r²SCAN gives orthorhombic MgTi₃N₄ (Cmmm) a states at the Fermi level per eV per atom of its element (Ti 3d) of 0.68 and a states at the Fermi level per eV per atom of its element (N 2p) of 0.093.
r²SCAN predicts that tetragonal Nb₆RhZn (I4/mmm) has a states at the Fermi level per eV per atom of its element (Nb 4d) of 0.71, a states at the Fermi level per eV per atom of its element (Rh 4d) of 0.56 and a states at the Fermi level per eV per atom of its element (Zn 3d) of 0.015.
r²SCAN predicts that RhIrPt2 (P4mm) has a states at the Fermi level per eV per atom of its element (Rh 4d) of 1.43, a states at the Fermi level per eV per atom of its element (Ir 5d) of 1.27 and a states at the Fermi level per eV per atom of its element (Pt 5d) of 0.89.
r²SCAN predicts that tetragonal NdFeSi (P4/nmm) has a states at the Fermi level per eV per atom of its element (Nd 5d) of 0.91, a states at the Fermi level per eV per atom of its element (Fe 3d) of 0.81 and a states at the Fermi level per eV per atom of its element (Si 3p) of 0.12.